crystal, space group, system, method, remark, result
AgCuIn4, "I422, tetragonal", "neutral indium-on-copper antisite defect, supercell size: 24 atoms", LDA, doubtful, density of states within about 0.4 eV of the Fermi level 0.388 states/eV per atom
InAlB2P4, "R3m, rhombohedral", "neutral vacant phosphorus site (next to 1 Al and 3 B), 32-atom simulation cell, with respect to the elemental phases", PBE, -, formation energy 2.9 eV
HfTaSe2Te2, "Pm, monoclinic", "2D sheet, 1L nanosheet", PBE+D3(BJ), doubtful, density of states within about 0.2 eV of the Fermi level 0.502 states/eV per atom
InGa2As2Sb, "Cm, monoclinic", "neutral indium-on-antimony antisite defect, (001) biaxial strain ε = -1% (indexed on the ordered crystal's axes), 30 atoms per cell", PBEsol, -, mean outward shift of the defect site's first shell of neighbours -0.061 Å; largest shift of a host atom 0.446 Å